huntite-type CeFe3(BO3)4
functional: r2SCAN+U
bulk over shear modulus: 3.10
longitudinal sound speed: 7.56 km/s
transverse sound speed: 3.59 km/s
mean sound speed: 4.04 km/s
Debye temperature: 554 K
minimum lattice thermal conductivity: 1.7 W/(m K)

Sr2MgZn2Sn2(PO4)4 (space group No. 1)
functional: r2SCAN meta-GGA
bulk over shear modulus: 1.74
longitudinal sound speed: 4.55 km/s
transverse sound speed: 2.60 km/s
mean sound speed: 2.88 km/s
Debye temperature: 352 K
minimum lattice thermal conductivity: 0.91 W/(m K)

ScCoPtAl (space group F-43m)
functional: r2SCAN meta-GGA
remark: metallic, and in good metals electrons carry most of the heat
bulk over shear modulus: 2.00
longitudinal sound speed: 5.26 km/s
transverse sound speed: 2.88 km/s
mean sound speed: 3.21 km/s
Debye temperature: 389 K
minimum lattice thermal conductivity: 1.0 W/(m K)

Y2PdPtIn4 (space group No. 38)
functional: r2SCAN meta-GGA
remark: metallic, and in good metals electrons carry most of the heat
bulk over shear modulus: 2.26
longitudinal sound speed: 4.14 km/s
transverse sound speed: 2.19 km/s
mean sound speed: 2.44 km/s
Debye temperature: 260 K
minimum lattice thermal conductivity: 0.60 W/(m K)

SrPdPt4 (space group No. 187)
functional: r2SCAN meta-GGA
remark: metallic, and in good metals electrons carry most of the heat
bulk over shear modulus: 2.28
longitudinal sound speed: 4.28 km/s
transverse sound speed: 2.25 km/s
mean sound speed: 2.52 km/s
Debye temperature: 283 K
minimum lattice thermal conductivity: 0.70 W/(m K)

HfNiIrAl (space group No. 216)
functional: r2SCAN meta-GGA
remark: metallic, and in good metals electrons carry most of the heat
bulk over shear modulus: 2.79
longitudinal sound speed: 4.84 km/s
transverse sound speed: 2.38 km/s
mean sound speed: 2.68 km/s
Debye temperature: 324 K
minimum lattice thermal conductivity: 0.88 W/(m K)

LuSb2O4Cl (space group No. 123)
functional: r2SCAN meta-GGA
bulk over shear modulus: 1.78
longitudinal sound speed: 4.66 km/s
transverse sound speed: 2.64 km/s
mean sound speed: 2.94 km/s
Debye temperature: 352 K
minimum lattice thermal conductivity: 0.90 W/(m K)

Y4C3 (space group No. 220)
functional: r2SCAN meta-GGA
bulk over shear modulus: 2.88
longitudinal sound speed: 4.73 km/s
transverse sound speed: 2.30 km/s
mean sound speed: 2.59 km/s
Debye temperature: 297 K
minimum lattice thermal conductivity: 0.77 W/(m K)

Ti5Co4Ga (space group No. 123)
functional: r2SCAN meta-GGA
remark: metallic, and in good metals electrons carry most of the heat
bulk over shear modulus: 1.91
longitudinal sound speed: 6.30 km/s
transverse sound speed: 3.49 km/s
mean sound speed: 3.89 km/s
Debye temperature: 483 K
minimum lattice thermal conductivity: 1.3 W/(m K)

SrAgAuZn (space group No. 160)
functional: r2SCAN meta-GGA
remark: metallic, and in good metals electrons carry most of the heat
bulk over shear modulus: 2.40
longitudinal sound speed: 3.21 km/s
transverse sound speed: 1.66 km/s
mean sound speed: 1.86 km/s
Debye temperature: 193 K
minimum lattice thermal conductivity: 0.44 W/(m K)

C15H9BrCl2O (space group P-1)
functional: r2SCAN+rVV10
bulk over shear modulus: 2.66
longitudinal sound speed: 3.30 km/s
transverse sound speed: 1.65 km/s
mean sound speed: 1.85 km/s
Debye temperature: 246 K
minimum lattice thermal conductivity: 0.73 W/(m K)

MgV2O5 (space group No. 63)
functional: r2SCAN+U
bulk over shear modulus: 2.66
longitudinal sound speed: 7.00 km/s
transverse sound speed: 3.50 km/s
mean sound speed: 3.93 km/s
Debye temperature: 502 K
minimum lattice thermal conductivity: 1.4 W/(m K)

CaIr2P2 (space group No. 154)
functional: r2SCAN meta-GGA
bulk over shear modulus: 2.73
longitudinal sound speed: 4.95 km/s
transverse sound speed: 2.46 km/s
mean sound speed: 2.76 km/s
Debye temperature: 314 K
minimum lattice thermal conductivity: 0.80 W/(m K)

lithium beryllium silicate (space group No. 20)
functional: r2SCAN meta-GGA
bulk over shear modulus: 1.65
longitudinal sound speed: 8.86 km/s
transverse sound speed: 5.13 km/s
mean sound speed: 5.69 km/s
Debye temperature: 815 K
minimum lattice thermal conductivity: 2.5 W/(m K)

zinc-blende AlAs (space group F-43m)
functional: r2SCAN meta-GGA
bulk over shear modulus: 1.68
longitudinal sound speed: 6.06 km/s
transverse sound speed: 3.49 km/s
mean sound speed: 3.88 km/s
Debye temperature: 406 K
minimum lattice thermal conductivity: 0.90 W/(m K)
measured: longitudinal speed of sound 5.7 km/s (approximate, derived from GaAs/AlAs superlattice line frequencies with elastic model, along growth axis, Raman folded acoustic phonons), Debye temperature 417 K (sphalerite)

SrCaAu2Ga2 (space group No. 164)
functional: r2SCAN meta-GGA
remark: metallic, and in good metals electrons carry most of the heat
bulk over shear modulus: 2.12
longitudinal sound speed: 3.52 km/s
transverse sound speed: 1.89 km/s
mean sound speed: 2.11 km/s
Debye temperature: 221 K
minimum lattice thermal conductivity: 0.50 W/(m K)